Calculated properties

Within HSE06 on r2SCAN geometries, a Zn atom (bonded to 3 O; to 4 O without the defect; 1.74 Å from the defect) at an O vacancy (charge 0; the missing O was bonded to 2 In and 2 Zn; nearest metals Zn at 1.7 Å, In at 1.8 Å, In at 2.0 Å, Zn at 2.4 Å and Zn at 3.1 Å) in amorphous 5:1:6 indium-gallium-zinc oxide (remark: such values missed their lab check; a learned potential made the glass; the sign means little, as η is near 1) is found to have an electric quadrupole interaction constant C_Q(⁶⁷Zn) of -9.7 MHz.